First-principles data

Q: What does r2SCAN with half a core hole give for an O atom (neighbours Ga at 1.81 Å (which has 4 O), Zn at 1.96 Å (4 O), In at 2.00 Å (4 O); 2.56 Å from the defect) at an O vacancy (charge +2; the missing O was bonded to 2 In and 1 Zn; nearest metals In at 2.0 Å, In at 2.1 Å, Zn at 2.8 Å, Zn at 3.5 Å and Ga at 3.6 Å) in amorphous InGaZnO4 (1 eV broadening, energy scale calibrated to ZnO's measured peak) (remark: not checked against measurements; a learned potential made the glass; includes a lasting rearrangement of the glass)?
A: The O K-edge σ$_{abs}$ at peak 1 of 4 is 0.42 Mb, the cross section at the 2nd of 4 maxima in the O K-edge NEXAFS is 1.04 Mb, the oxygen K-edge X-ray absorption cross section at peak 3 of 4 is 0.95 Mb and the absolute height of the 4th of 4 oxygen K-edge XAS peaks is 0.48 Mb.

Task: estimate the r2SCAN+rVV10//rev-vdW-DF2 result for the dissociation step *Ru(CO)$_2$ → *Ru(CO) + *CO on the (10$\bar{1}$5) facet of Ru (remark: the same calculation in rev-vdW-DF2 missed its lab check).
Answer: activation energy from the adsorbed reactant 0.03 eV

Q: What does RPBE-D3//r2SCAN+rVV10 give for NEt3 adsorbed on 4H-SiC(0001), with one OH on each top Si atom (coverage 1.02 per nm², intact) (remark: not checked against measurements; an idealized termination)?
A: The ΔE$_{ads}$ (negative means binding) is -0.53 eV.

Q: What does ωB97X-D3(BJ) give for gaseous Ti(MeCp)I3⁻ (doublet, anion of: triiodo(methylcyclopentadienyl)titanium)?
A: The zero point energy (ZPE) is 3.136 eV.

Task: estimate the DD-PBE0 result for an H at an O vacancy site in amorphous Ga Zn oxide with Ga and Zn in the atomic ratio 2:1 (remark: a learned potential made the glass; not checked against measurements; some of its traps are shallow in r2SCAN, and may ionise in a larger cell).
Answer: site-to-site standard deviation of the +1/-1 thermodynamic transition level 0.28 eV and site-to-site variation (standard deviation) of the +1/-1 level, after any energetically favorable hop at each charge 0.26 eV

Q: What does HISS give for regular Ga-O bonding site near the all-amorphous interface of HfO$_2$ on InGa$_3$Zn$_2$O$_8$ (2.2 Å into the amorphous InGa3Zn2O8 from interface 1, total charge 0, reaction: Ga-O + NH3 → Ga-NH2 + H-O) (remark: one path at one site in one model; an end point may not be fully relaxed; not checked against measurements)?
A: The initial-state energy relative to the isolated neutral site and gas-phase NH$_3$ is 0.32 eV.

Q: What does ωB97X-D3(BJ) give for the gas-phase reaction Si(OCH3)3(CH2CH2CH3) + cyclo[OSiH2OSiH2OSiH2] → Si(OCH3)2(CH2CH2CH3)(OSiH2OSiH2OSiH2OCH3) (second reactant: a molecular model of a siloxane ring of three Si; surface modeled: silica)?
A: The Si–O bond distance (reacting bond, first reactant) is 1.64 Å, the Mayer bond order (MBO) of the reactive Si–O bond in the first reactant is 1.21, the atomic charge of Si in the first reactant from Hirshfeld population analysis is 0.51 e, the length of the reacting Si–O bond in the second reactant is 1.64 Å, the MBO(Si–O) for the reacting bond in the second reactant is 1.11 and the Hirshfeld partial charge on Si at the reaction site of the second reactant is 0.51 e.

Task: estimate the r2SCAN+rVV10 result for polar orthorhombic (Pca21) Hf$_{0.5}$Zr$_{0.5}$O$_2$ with Gd on 6.25% of the cation sites and compensating vacancies on 1.56% of the O sites ((111) film at 0% biaxial strain, one quasi-random Hf15Zr15Gd2O63 cell, single domain, axis 1 the long one and 3 along the polarization as counted from fluorite) (remark: not checked against measurements).
Answer: d$_{33}$,f along the film normal -2.37 pm/V

Task: estimate the r2SCAN result for the recoil ejection of F from the surface of H-passivated Si$_{0.5}$Ge$_{0.5}$(100)-2×1 (one H on every dimer atom) after an uptake of 0.8 HF/nm² (kick along the outward normal to the F atom, which has 1 F-Si bond to the surface and lies 0.76 Å below the highest atom, 1.22 nm² cell at 0 K) (remark: Bader's method divides the host's own bonds unreliably).
Answer: average Bader charge on the bonded Si neighbours prior to recoil 1.46 e

Q: What does DD-PBE0 on HSE06 geometries give for Ge on N's site in wurtzite AlN (P63mc) (charge +2, spin 3/2, about C3v symmetry)?
A: The N↑ − N↓ summed over all Al atoms is 0.66 electrons, the N↑ − N↓ summed over all Ge atoms is 1.41 electrons and the N↑ − N↓ summed over all N atoms is 0.93 electrons.

Task: estimate the RPBE//rev-vdW-DF2 result for the reaction AlH(CH3)* → Al(CH3)* + H* on Al-terminated RuAl(100).
Answer: activation energy from the adsorbed reactant 1.01 eV

Q: What does dielectric-dependent range-separated hybrid r2SCAN give for Sb_Mo in free-standing monolayer 2H-MoTe$_2$ (remark: the defect holds the carrier little better than the perfect sheet does; such values missed their lab check)?
A: The (2-/1-) double acceptor level above the valence band is 1.86 eV, the (2-/1-) double acceptor level below the conduction band is 0.05 eV and the defect level ε(-1/-2) with respect to the vacuum level is -3.54 eV.

Task: estimate the r2SCAN result for Si at the coincidence interface of Ir(111) with Ti-terminated TiN(111) (one solute atom per 1.02 nm², matched at 16:13 surface cells, rotated by 13.9°, TiN strained by 0.8% and 0.8%) (remark: not checked against measurements; an idealized interface, with no sites tried inside the TiN; the conductor would break within itself first).
Answer: E$_{seg}$,FS (solute, bulk Ir substitutional site to Ir fracture surface, negative if bound) -0.95 eV

Task: estimate the ωB97M-V/SMD//B3LYP-D4 with 12 explicit outer waters result for the aqueous half-reaction [Co(NO3)(H2O)5]²⁺ + e⁻ ⇌ [Co(NO3)(H2O)5]⁺ (ligand, in any protonation state: nitrate) (remark: the method's mean absolute error on like measurements is 0.19 V).
Answer: E°_red (vs. SHE) 1.82 V

Task: estimate the r2SCAN+rVV10 result for adsorbed Si$_2$Cl$_6$ on an isolated S-deficient MoS$_2$ monolayer, one out of every 16 upper-face S atoms being absent (coverage 0.72 per nm², intact).
Answer: total Bader charge summed over the adsorbate atoms, net of nuclear charge -0.02 e and adsorption-induced change in vacuum level, ΔE$_{vac}$ -0.07 eV

Q: What does PBE0-D3(BJ) give for the gas-phase reaction CH2C(OH)CHCO → CH2C(CH)OH + CO (remark: not checked against measurements; a species has a lower, rearranged form)?
A: The Δ$_r$H(298 K) is 306.6 kJ/mol and the entropy change on reaction at a temperature of 298 K and a pressure of 1 bar is 165 J/(mol K).